DFT results

Compound	Space group	Case	Functional	Remark	Surface energy [J/m²]
YRh4Ge2	P42/mnm	(001) surface, 3.8 Å film	HSE06	doubtful: it includes the strain energy of another functional's geometry	1.9
Rh5Co	P-3m1	(10-10) surface, 4.6 Å film	r2SCAN	-	2.4